Computed values

[r2SCAN + defect scattering theory] Al₄Ca (I4/mmm), vacancy-nitrogen pair (V(Al)–Nᵢ), vacancy on the 4e Al site, in a hole beside the vacant site (remark: not checked against measurements; less reliable, as a host atom has left its site): direction-averaged residual resistivity per atomic percent in the dilute limit = 45.1 μΩ cm per at.%, specific residual resistivity along the a axis (dilute limit) = 25.2 μΩ cm per at.%, residual resistivity increase per at.% of defects along [001], dilute limit = 84.9 μΩ cm per at.%
[ωB97X-D3(BJ)] product complex of the gas-phase ligand exchange Ir(acac)(cod) + SiH3N(CH3)2 → Ir(N(CH3)2)(cod) + SiH3OC(CH3)(CHC(CH3)(O)), singlet; acac: acetylacetonate, cod: 1,5-cyclooctadiene: length of the Ir–O bond that is cleaved in the reaction = 3.78 Å, Ir-O MBO (bond broken on reaction) = 0.00, length of the Si–N bond that is cleaved in the reaction = 1.89 Å, Si-N MBO (bond broken on reaction) = 0.76, distance between the Ir and N atoms that become bonded in the reaction = 2.14 Å, Ir-N Mayer bond order (bond formed by the reaction) = 0.44
[DFT (r2SCAN)] amorphous gallium-zinc oxide (1:2 Ga:Zn), O atom (bonded to 2 Ga and 1 Zn; 2.98 Å from the defect) at an O vacancy (charge 0; the missing O was bonded to 3 Ga and 1 Zn; nearest metals Ga at 1.6 Å, Ga at 1.7 Å, Ga at 2.1 Å, Zn at 2.4 Å and Ga at 3.1 Å) (remark: such values missed their lab check; a learned potential made the glass): ¹⁷O quadrupole coupling constant (C_Q) = 6.14 MHz, quadrupole asymmetry parameter η = 0.31
[LAK on r2SCAN geometries] amorphous indium-zinc oxide (1:1 In:Zn), H atom (neighbours Zn at 1.64 Å (which has 3 O), In at 1.93 Å (5 O), Zn at 2.19 Å (4 O); nearest O at 2.57 and 2.62 Å) at interstitial H (charge -1; as H on metal; nearest metals Zn at 1.6 Å, In at 1.9 Å, Zn at 2.2 Å, In at 3.2 Å and In at 3.2 Å) (remark: such values missed their lab check, which had only other elements; a learned potential made the glass; usually not the lowest form at this charge): ²H quadrupole coupling constant C_Q = 0.053 MHz, quadrupole asymmetry parameter η = 0.81
[PBEsol on HSE06 geometries] monoclinic HfO₂, lithium-magnesium pair (Liᵢ–Mg(Hf)), charge 0, spin 1/2, about C1 symmetry, nucleus: Hf with 7 O at 2.03 to 2.23 Å, 2.18 Å from the atom with the most spin (remark: this charge is never the stable one): spin-up minus spin-down electron count in the atom's Voronoi cell = -0.010 electrons
[HSE06 on r2SCAN geometries] reconstructed NH₂- and NH-terminated amorphous Si₃N₄ surface with 0.9 HF/nm² added, recoil ejection of SiF from the surface, SiF recoiling as a unit along the outward normal, bound to the surface by 3 Si–N bonds, its Si initially 2.60 Å below the uppermost atom, 1.16 nm² supercell at 0 K (remark: not checked against measurements; a learned potential made the glass): unrelaxed binding energy of SiF (cost of removal as a neutral unit, all atoms fixed) = 12.82 eV
[RPBE] single W adatom on Mo(110) with Mg in a quarter of its top layer (remark: not checked against measurements; the added element's arrangement is assumed): adatom migration barrier for hopping in the most favourable direction = 2.200 eV, surface exchange barrier = 2.038 eV
[PBE0-D3(BJ) on r2SCAN+rVV10 geometries] a-In₂O₃, reaction In-O + CH3OH → In-OCH3 + H-O of one molecule with one In-O bond, d(In–O) = 2.12 Å, bond selected for a low-lying product, attacked In 6-fold coordinated by O, leaving O 4-fold coordinated by In, angles 94°, 94°, 115° to the bond (remark: a learned potential made the glass): calculated E_g (Γ point, unreacted cell without the molecule) = 2.91 eV
[DD-RSH-CAM] HfO₄Zr (Cmmm), phosphorus-on-oxygen substitution, occupying the 4g lattice site, which has 1 hafnium and 2 zirconium nearest neighbours at 2.10 Å on average: d_min(P–O), q = +7 = 1.53 Å, off-center displacement of P (charge state +7) = 1.85 Å
[transition-state theory on r2SCAN+rVV10] In/Al(111) (single adatom) (remark: this method missed its lab check on barriers; only a scale, as the barrier is under 3 kT): per-path rate constant for hopping in the lowest-barrier direction at 25 °C = 2.5e+11 s⁻¹, per-path rate constant for hopping in the lowest-barrier direction at 100 °C = 3.2e+11 s⁻¹, per-path rate constant for hopping in the lowest-barrier direction at 250 °C = 4.5e+11 s⁻¹, per-path rate constant for hopping in the lowest-barrier direction at 400 °C = 5.4e+11 s⁻¹
[r2SCAN on r2SCAN+rVV10 geometries] a free-standing (100) film of 6 cation layers cut from cubic (fluorite, Fm-3m) CeO2, with 1 × (3 O replaced by 2 N) on each face per 29 Å² cell (remark: not checked against measurements): surface energy per unit area (mean of both faces, relative to the crystal and free NH3 and H2O at 0 K) = 4.4 J m-2, energy relative to the bulk cubic (fluorite, Fm-3m) phase and free NH3 and H2O at 0 K = 1355.3 meV per cation, substitution energy relative to the bare film per 3 O replaced with 2 N, with NH₃ as reactant and H₂O as product (negative if favourable) = 5.056 eV, absolute vacuum-level difference between the two surfaces = 0.00 eV
[DFT (PBEsol)] one adsorbed S atom on the bare (101̄0) surface of AlN (remark: the same calculation in r2SCAN+rVV10 missed its lab check on barriers; assumes that the spin changes freely along the path): adatom migration barrier for hopping in the most favourable direction = 1.558 eV, second-lowest directional hopping barrier for surface diffusion = 1.874 eV
[LAK on r2SCAN geometries] amorphous gallium-zinc oxide (2:1 Ga:Zn), Zn atom (bonded to 4 O; 3.63 Å from the defect) at an O vacancy (charge 0; the missing O was bonded to 3 Ga; nearest metals Ga at 1.6 Å, Ga at 1.7 Å, Zn at 3.4 Å, Zn at 3.4 Å and Ga at 3.5 Å) (remark: such values missed their lab check; a learned potential made the glass; includes a lasting rearrangement of the glass): ⁶⁷Zn NQCC (C_Q) = 19.4 MHz
[hybrid DFT (HSE06)] GaInO₄Zn (P2/m), osmium-on-gallium substitution, Ga and Zn ordered in rows, charge 0, spin 3/2, about Cs symmetry, nucleus: Zn with 4 O at 1.96 to 2.01 Å, 3.54 Å from the atom with the most spin, mean of 2 alike (remark: the sign means little, as η is near 1): quadrupole coupling constant of ⁶⁷Zn = 6.46 MHz, η = 1
[optB88-vdW//rev-vdW-DF2] SiH4 adsorbed on Rh(211) precovered with 1.7 hfac per nm², 1.78 nm² cell, hfac: hexafluoroacetylacetonate (remark: the same calculation in rev-vdW-DF2 missed its lab check on clean surfaces; an adsorbed state may be short-lived; only a state on top of the layer, and a chemisorbed one may have been missed; it may split as it lands; the layer has a lower arrangement that the search missed): ΔE_ads (negative for stable adsorption) = -0.39 eV
[r2SCAN+rVV10//rev-vdW-DF2] reaction Ru(C2H5)Cp(CO)2* → RuCp(CO)2* + C2H5* on Ru(10-11) (remark: this method puts whole depositions too far uphill): reaction energy with each species adsorbed separately = -1.40 eV
[DFT (r2SCAN)] GaP, vacancy-sulfur pair (V(Ga)–S(P)), most favourable atomic arrangement for each defect charge (remark: not checked against measurements): trap level E_t − E_v (-2/-1) = 0.65 eV, rate of change with pressure of E_T − E_V for the (-1/-2) level = -7 meV/GPa, pressure dependence of the (-1/-2) level depth below E_C, d(E_C − E_T)/dP = -12 meV/GPa
[DFT (r2SCAN)] amorphous InGaZnO_x (In/Ga/Zn molar ratio 1/1/2), Zn atom (bonded to 4 O; 3.05 Å from the defect) at an O vacancy (charge +2; the missing O was bonded to 1 Ga and 3 Zn; nearest metals Zn at 1.7 Å, Zn at 2.4 Å, Ga at 2.4 Å, Zn at 3.0 Å and Ga at 3.3 Å) (remark: not checked against measurements; a learned potential made the glass; includes a lasting rearrangement of the glass; without the cell's charged background, about 0.2 eV higher per unit of positive charge; with the core hole its sign may differ): initial-state ΔBE(Zn 1s) vs. the Zn mean in the defect-free film = 0.04 eV, initial-state Zn 1s core-level shift (CLS) from the same atom's binding energy in the pristine structure = 0.10 eV
[DFT (r2SCAN)] N vacancy near the interface of Si₃N₄ on the polar faces of GaN, interface 1 between GaN (Ga face, (0001)) and amorphous Si₃N₄, 3.4 Å into the Si₃N₄ (remark: one site in one model; shallow levels aren't counted): thermodynamically stable charge state for E_F at the GaN valence band maximum = 1 e, thermodynamically stable charge state at E_F = E_CBM in GaN = 0.00 e
[LDA on PBEsol geometries] Si₂Zr (Cmcm), randomly placed F atoms on Si sites, defect-to-lattice-site ratio 5.9:100, corresponding to 9% of the silicon positions (remark: many defects may have changed form on relaxing): N(E_F) = 0.29 states/(eV atom)
[LC-ωPBE-D3(BJ)/SMD//B3LYP-D4] the aqueous cleavage of the Zr-O bond of Zr(OH)2F-OZr(OH)3 (a cluster model of ZrO2) by HF with H3O⁺, 3 further explicit waters, etchant at 1 mol/L, its parts already together, a path on which the metal first binds the new group (remark: this method missed its lab check; the metal has fewer neighbors than in many solids, so may react far more easily than its film; the metal may hold too few waters; ωB97M-V's barriers on metals are below measured ones; forms with a further bridge, which can be much lower, were left out): log10 k (Eyring, per bond, k in s⁻¹, 25 °C, 1 M preassociated etchant) = 3.5
[DD-PBE0 on HSE06 geometries] zinc-blende GeSi, vacancy-tin pair (V(Si)–Sn(Ge)), an ordered alloy, charge -1, spin 1/2, about Cs symmetry, nucleus: Si with 3 Ge at 2.39 to 2.45 Å and 1 Sn at 2.73 Å, 4.29 Å from the atom with the most spin, mean of 2 alike (remark: sensitive to the k-mesh; the isotropic part lacks core polarization): Si-29 contact hyperfine constant = -57.2 MHz, ²⁹Si anisotropic hyperfine parameter b (with A∥ = a + 2b) = -8.54 MHz
[B3LYP-D4/C-PCM] the first transition state in the aqueous cleavage of the Si-O bond of Si(OH)3-OGe(OH)3 (a cluster model of SiGe's oxide) by F⁻ with NH4⁺, 3 further explicit waters, etchant at 1 mol/L, its parts already together, associative path; at this point: Si-F forms: length of the Si–O bond to the leaving group = 1.645 Å, magnitude of the imaginary wavenumber = 164 cm-1, d(Si–F) of the forming bond = 2.155 Å, angle θ between the incipient bond and the bond to the leaving group (LG) = 85 deg
[DFT (PBEsol)] hydroxylated (0001) surface of α-Al₂O₃ at a bridging OH coverage of 15.3 nm⁻², band of the symmetric C-H stretch of CH3 bonded to Al (5 modes per cell) at the reacting site after the step O-SiMe3* + Al2Me6 → O-Al2Me5* + SiMe4 (earlier: SiMe3(NMe2) binds at O-H and loses NMe2 as HNMe2), 1.4 nm² surface cell (remark: the product may have lower forms): average interatomic distance in the bonds that stretch = 1.107 Å
[DFT (r2SCAN)] amorphous In-Ga-Zn oxide (In:Ga:Zn = 2:1:2), In atom (with a share of the trapped electrons; neighbours O at 2.14, 2.15 and 2.35 Å; nearest metal Zn at 2.71 Å; 3.26 Å from the defect) at interstitial H (charge -1; as a hydroxyl; nearest metals Ga at 2.3 Å, Zn at 2.4 Å, In at 2.9 Å, Zn at 3.1 Å and In at 3.3 Å) (remark: a learned potential made the glass; the structure isn't a minimum in HSE06; metals trap two of the electrons, and in HSE06 such forms are almost never as stable as charge +1; includes a lasting rearrangement of the glass): n_s(defect) − n_s(no defect) within the same atom's sphere = 0.23
[DFT (r2SCAN)] AlSb (F-43m) with Be replacing 3.12% of the Al atoms (5.4×10²⁰ cm⁻³), periodically repeated neutral impurity, at the pure host's r2SCAN+rVV10 lattice constants, SOC not included (remark: not checked against measurements): valence band maximum relative to the Fermi level in the undoped crystal with the same hole density and a uniform neutralising background = 0.174 eV
[DFT (LDA)] perovskite NaTaO3, (110) film at -2% biaxial strain, space group Pnma (remark: not checked against measurements): deformation energy vs. the unstressed lattice = 29.9 meV per formula unit, average in-plane stress (tensile positive) = -4.9 GPa
[HSE06 ΔSCF on r2SCAN geometries] amorphous InGaZnO_x (In/Ga/Zn molar ratio 1/2/1), O atom (of a hydroxyl; neighbours In at 2.17 Å (which has 6 O), In at 2.21 Å (6 O), In at 2.63 Å (5 O); H at 0.972 Å; 0.97 Å from the defect) at an O vacancy with two H 2.2 and 4.7 Å away (charge +2; as one H on metal and a hydroxyl; the missing O was bonded to 2 In, 1 Ga and 1 Zn; the metals nearest to the vacant site are Zn at 2.0 Å, Ga at 2.1 Å, In at 2.5 Å, In at 2.9 Å and Ga at 3.2 Å) (remark: a learned potential made the glass; without the cell's charged background, about 0.2 eV higher per unit of positive charge): O 1s core-level binding energy shift relative to the O average in the defect-free film = 1.42 eV
[r2SCAN+rVV10] free-standing 6-cation-layer (0001) slab of hexagonal P-3m1 La₂O₃, Sc-doped, 1 Sc for La per 53 Å² cell, dopants in the second cation plane, bare, 2 × 2 lateral supercell, indexing cell 3.9 × 3.9 × 6.1 Å (remark: not checked against measurements): mean Sc ECoN = 4.9, avg. bond length (Sc) = 2.111 Å, average Bader charge of Sc = 2.05 e, average bond vector change in regions remote from the dopants = 0.05 Å
[RPBE on rescaled rev-vdW-DF2 geometries] one Ir atom filling a single Al vacancy in the top atomic layer of the Al-terminated (100) facet of NiAl (remark: the same calculation in rev-vdW-DF2 missed its lab check on pure metals; the clean slab may be magnetic): substitutional energy of Ir at the Al site (μ_Ir and μ_Al from the pure solids) = -0.08 eV
[RPBE on r2SCAN geometries] TiN (Fm-3m), Ir migration by the vacancy mechanism, on Ti's site, paired with a vacancy of Ti, rich limits set by the pure elements or spontaneous vacancies, ignoring other compounds (remark: the same calculation in r2SCAN missed its lab check; diffusion in real samples may be far faster): Q with thermal equilibrium vacancies (Ti-rich limit) = 4.81 eV, Q with thermal equilibrium vacancies (N-rich limit) = 3.05 eV
[r2SCAN+rVV10//rev-vdW-DF2] reaction Ir(MeCp)(cod)* → Ir(cyclo[C(CH2)CHCHCHCH])(cod)* + H* on Ir(211) precovered with 7.7 CO per nm², 1.82 nm² cell, cod: 1,5-cyclooctadiene (remark: the same calculation in rev-vdW-DF2 missed its lab check on clean surfaces' barriers; any barrier to entering the layer is left out): energy of the activated complex relative to the reactant in the gas phase = -1.29 eV